Computed values

Crystal; Symmetry; Case; Method; Mean distance from the Ni site to its 6 nearest neighbours [Å]
Ni2FeS4; Fd-3m, cubic; in the FeCr2S4 lattice; DFT-PBEsol; 2.345
NiPtBa4; C2/m, monoclinic; -; DFT (r2SCAN); 3.098